{"compound": "Ce5Fe2B6", "space_group": "No. 166", "method": "PBE", "V/N [Å³ per atom]": 13.6}
{"compound": "CoMnF6", "space_group": "P-1", "method": "r2SCAN+U", "magnetization M [μ_B/atom]": 0.00}
{"compound": "B3SeS4", "space_group": "No. 6", "method": "HSE06+D3", "magnetization M [μ_B/atom]": 0.00}
{"compound": "Na2MnF4", "space_group": "No. 55", "method": "r2SCAN+U", "density ρ [g cm⁻³]": 3.33, "decomposition energy ΔE_d (compound minus competing phases) [meV per atom]": -1}
{"compound": "TlBiF6", "space_group": "No. 225", "method": "HSE06", "V/N [Å³ per atom]": 27.4}
{"compound": "KNdO2", "space_group": "R-3m", "method": "r²SCAN", "density ρ [g cm⁻³]": 5.04, "decomposition energy ΔE_d (compound minus competing phases) [meV per atom]": -122, "measured": "density = 5.16 g/cm³ (α-NaFeO2 type, X-ray density)"}
{"compound": "Cr2VO5", "space_group": "Cc", "method": "r2SCAN+U", "V/N [Å³ per atom]": 10.0}
{"compound": "Ba2OS", "space_group": "No. 166", "method": "HSE06", "theoretical band gap [eV]": 3.07}